Simulation summary

When the rubidium mercury scandium selenide RbHgScSe3 [Cmcm, orthorhombic] is calculated with r²SCAN, the magnetization M is 0.00 μ_B/atom. We ran r²SCAN on intermetallic SrBi7 [Pm-3m, cubic] and found that its magnetization M is 0.00 μ_B/atom. We ran r²SCAN on the rubidium lithium molybdenum oxide RbLiMoO4 [Pc, monoclinic] and found that its magnetization M is 0.00 μ_B/atom. When the barium magnesium antimonide BaMg2Sb2 [P-3m1, trigonal] is calculated with r²SCAN, the magnetization M is 0.00 μ_B/atom. We ran r2SCAN+rVV10 on RbNbBr6 [I-4] and found that its magnetization M is 0.00 μ_B/atom. We ran r²SCAN on Y2MgGe2 [P4/mbm] and found that its magnetization M is 0.00 μ_B/atom. When Y5Si3 [P63/mcm] is calculated with r²SCAN, the magnetization M is 0.00 μ_B/atom. We ran r²SCAN on the potassium sodium tin iodide KNaSn2I6 [R3, rhombohedral] and found that its magnetization M is 0.00 μ_B/atom. We ran r²SCAN on BaPd3As2 [P6/mmm] and found that its magnetization M is 0.00 μ_B/atom. When the lead gallium sulfide PbGa2S4 [I-4, tetragonal] is calculated with r²SCAN, the magnetization M is 0.00 μ_B/atom. When the cesium potassium palladium selenide CsKPd2Se4 [C222_1, orthorhombic] is calculated with r2SCAN+rVV10, the magnetization M is 0.00 μ_B/atom. We ran r2SCAN+rVV10 on the cesium lead antimonide CsPbSb [Cmc2_1, orthorhombic] and found that its magnetization M is 0.00 μ_B/atom.